Simulation summary

Q: What does B3PW91 give for PbSnCa₆NF (F4̄3m)?
A: The ΔE_mix vs. Fm3̄m Ca₆Pb₂NF and Fm3̄m Ca₆Sn₂NF is 0.288 meV/atom.